Crystal & Space group & Theory & Result \\
\hline
tetragonal Hf5NbRu4 & P4/mmm & r2SCAN & abs. cross section per particle volume (small sphere in water, 400–700 nm) 13 μm²/μm³; abs. cross section per particle volume (small sphere in water, 700–1350 nm) 4.8 μm²/μm³ \\
tetragonal ScMgCo & I4mm & r2SCAN & ρλ product along the least favorable axis 26.3 ×10⁻¹⁶ Ω m²; current spin polarization 75 % \\
monoclinic C6H5Cl2N & P21/c & r2SCAN+rVV10 & electron density-of-states effective mass 7.1 m_e; effective density of states for electrons at T = 300 K 4.7e+20 cm⁻³; energy difference between the first and second conduction bands 0.00 eV; hole effective mass m_p* 18 m_e; density of states effective mass of holes 13 m_e; effective density of states for holes at T = 300 K 1.2e+21 cm⁻³ \\
Ca2Cu3O4Br2 & I4/mmm & r2SCAN & E_f -1.6 eV/atom \\
trigonal Ti10CSb6 & P-31m & r2SCAN & interband imaginary permittivity ε″ at 0.5 eV 62; interband imaginary permittivity ε″ at 0.75 eV 47; interband imaginary permittivity ε″ at 1 eV 36; interband imaginary permittivity ε″ at 1.25 eV 31; interband imaginary permittivity ε″ at 1.5 eV 22; interband imaginary permittivity ε″ at 2 eV 17 \\
half-Heusler HoNiBi & - & r2SCAN & shear modulus G 57.0 GPa; E-modulus 141 GPa; Poisson's coefficient ν 0.24; mass per unit volume 10.9 g/cm3; bulk modulus of elasticity 91.0 GPa; universal anisotropy index (5G_V/G_R + K_V/K_R − 6) 0.19 \\
triclinic C30H22Cl4CuN8O4 & P-1 & r2SCAN+rVV10 & elastic constant C11 20.5 GPa; elastic constant C12 16.1 GPa; elastic constant C13 6.9 GPa; elastic constant C22 39.3 GPa; elastic constant C23 5.0 GPa; elastic constant C33 29.9 GPa \\
orthorhombic K2CePd3S6 & Fmmm & r2SCAN & E_g (r2SCAN, no SOC) 0.91 eV \\
trigonal Ca2Ga2O2Se3 & P-3m1 & r2SCAN+rVV10 & in-plane (ab) hole effective mass 0.81 m_e \\
monoclinic La3YCo2 & C2/m & r2SCAN & mean Bader basin volume V_Bader of La 31.7 Å3; mean Bader basin volume V_Bader of Y 22.4 Å3; mean Bader basin volume V_Bader of Co 27.2 Å3 \\
C12H18N8O6 & P-1 & r2SCAN+rVV10 shifted to the HSE06 gap & 589 nm refractive index along an indicatrix axis inclined at 51° to a 1.50; 589 nm refractive index along an indicatrix axis inclined at 48° to a 1.86; refractive index at 589 nm in a direction 45° from the b axis 1.95 \\
hexagonal Th7Rh3 & P63mc & r2SCAN & ρλ product along the least favorable axis 27.3 ×10⁻¹⁶ Ω m² \\
tetragonal ZrTaPd14 & P4/mmm & r2SCAN & V/N 15 A^3/atom \\
monoclinic Tl3ScSb2Te6 & C2/m & r2SCAN+rVV10 & EFG tensor eigenvalue V_zz for Sc 0.38 ×10²¹ V/m²; Sc quadrupolar asymmetry parameter η_Q 0.15; Sc quadrupolar coupling magnitude 2.03 MHz; highest nuclear quadrupole resonance frequency of scandium 0.434 MHz; EFG tensor eigenvalue V_zz for Sb -1.96 ×10²¹ V/m²; Sb quadrupolar asymmetry parameter η_Q 0.05 \\
Pd8Au2Te & C2/m & r2SCAN & density of states at the Fermi energy including spin-orbit interaction 0.53 per eV per atom \\
RhSi4P4 & P1 & r2SCAN & real part ε_1 of the complex permittivity for 633 nm light 8.9; imaginary dielectric function ε_2(633 nm) 2.4 \\
monoclinic Ca3Au4Si2 & C2/m & r2SCAN & abs. cross section per particle volume (small sphere in water, 400–700 nm) 29 μm²/μm³; abs. cross section per particle volume (small sphere in water, 700–1350 nm) 5.1 μm²/μm³ \\
triclinic K4GeO4 & P-1 & r2SCAN shifted to the HSE06 gap & index of refraction at 589 nm for light polarized 20° from the c-axis 1.63; refractive index at 589 nm in a direction 20° from the b axis 1.63; 589 nm refractive index along an indicatrix axis inclined at 41° to a 1.64 \\
YCrS3 & Pnma & r2SCAN & V/N 19 A^3/atom \\
orthorhombic C7H7NO4 & Pna21 & r2SCAN+rVV10 & C 2p PDOS per atom integrated over occupied states 2.7; mean energy of the filled carbon 2p states measured from the valence band edge -4.90 eV; H 1s PDOS per atom integrated over occupied states 0.7; mean energy of the filled hydrogen 1s states measured from the valence band edge -5.69 eV; O 2p PDOS per atom integrated over occupied states 4.4; mean energy of the filled oxygen 2p states measured from the valence band edge -4.09 eV \\
orthorhombic TiFeSi & Amm2 & r2SCAN & mean Bader basin volume V_Bader of Ti 9.7 Å3; mean Bader basin volume V_Bader of Fe 13.3 Å3; mean Bader basin volume V_Bader of Si 16.5 Å3 \\
CsAg3Se2 & C2/m & r2SCAN+rVV10 shifted to the HSE06 gap & refractive index at 589 nm nearly normal to the bc plane 2.81; refractive index n along [010] at λ = 589 nm 2.96; index of refraction at 589 nm for light polarized 10° from the c-axis 3.06 \\
Sr3Ni2O6 & R-3c & r2SCAN+U & B_0 128 GPa \\
hexagonal Hf5Ir3 & P63/mcm & r2SCAN & reflectivity at 450 nm 53 %; reflectivity at 550 nm 52 %; reflectivity at 633 nm 58 %; reflectivity at 650 nm 58 % \\
Sc2HfZn5 & I4/mmm & r2SCAN & EFG tensor eigenvalue V_zz for Sc -0.15 ×10²¹ V/m²; Sc quadrupolar asymmetry parameter η_Q 0.00; Sc quadrupolar coupling magnitude 0.810 MHz; highest nuclear quadrupole resonance frequency of scandium 0.174 MHz; EFG tensor eigenvalue V_zz for Hf -10.2 ×10²¹ V/m²; Hf quadrupolar asymmetry parameter η_Q 0.00 \\
Sr2CaTe3 & P-3m1 & r2SCAN+rVV10 & Te 5s PDOS per atom integrated over occupied states 1.8; mean energy of the filled tellurium 5s states measured from the valence band edge -9.85 eV; Te 5p PDOS per atom integrated over occupied states 5.4; mean energy of the filled tellurium 5p states measured from the valence band edge -1.43 eV \\
orthorhombic SrAg5Zn2 & Immm & r2SCAN & real part ε_1 of the complex permittivity for 633 nm light -19; imaginary dielectric function ε_2(633 nm) 8.4 \\
Co5Ga & C2/m & r2SCAN & on-site magnetic moment m_Ga -0.04 μB \\
triclinic Fe5V(PO4)6 & P1 & r2SCAN+U & distance to the convex hull 26 meV atom⁻¹; mass per unit volume 3.47 g/cm3 \\
orthorhombic Mg2MnVN4 & Pmn21 & r2SCAN & V/N 12 A^3/atom \\
monoclinic Sc3Hf2TaN6 & C2/m & r2SCAN & Drude plasma frequency 5.79 eV; root-mean-square Fermi velocity 7.23 ×10⁵ m/s; ρ_0 × λ 11.2 ×10⁻¹⁶ Ω m²; minimum plasma frequency 5.26 eV; ω_p,max 6.08 eV; ρλ product along the best axis 10.5 ×10⁻¹⁶ Ω m² \\
trigonal CsAgOsBr6 & P312 & r2SCAN+rVV10 & in-plane (ab) hole effective mass 2.8 m_e \\